The initial uptake of (cyclopentadienyl)tris(dimethylamido)hafnium after the inhibitor bis(dimethylamino)dimethylsilane (100 Pa; a layer with a one-molecule gap in each cell wherever it stays) on clean (110) surface of tungsten in comparison with amorphous SiO2 bearing 4.1 OH per square nanometer (under 10 Pa of precursor) was studied in transition-state theory on optB88-vdW//r²SCAN+rVV10 (no better than guessing on published processes) (remark: r2SCAN+rVV10 missed its lab check on sticking probabilities; first steps on ideal surfaces, not a film's selectivity; one patch of a glass that a learned potential made; the slab has a lower form; this approach missed its lab check on selectivity; uptake on SiO2 may be too high; uptake on W(110) may be too high), where its log10 of the ratio of the uptake rate on W(110) to that on SiO2 at 150 °C equals 0.0, its log10 of the ratio of the uptake rate on W(110) to that on SiO2 at 250 °C equals 0.0 and its log10 of the ratio of the uptake rate on W(110) to that on SiO2 at 350 °C equals -0.2.